DFT results

| crystal | space group | system | functional | atomic volume [Å³/atom] |
|---|---|---|---|---|
| ScBa2NbO6 | P4/mmm | +1.5% biaxial strain in the (001) plane | GGA-PBE | 14.6 |
| ordered InP0.25As0.25Sb0.5 | P1 | - | PET-OMat-S (machine-learned potential) | 32.1 |
| zincblende AlP | F-43m | - | GGA-PBE | 20.9 |
| Mg2YB6 | Cmmm | - | GGA-PBE | 10.5 |